First-principles data

Compound, Space group, Functional, ΔEf [eV/atom]
orthorhombic ScCa2C3, "Immm, #71", HSE06, 0.24
cubic GaMo6Ge, "Pm-3, #200", TM, -0.25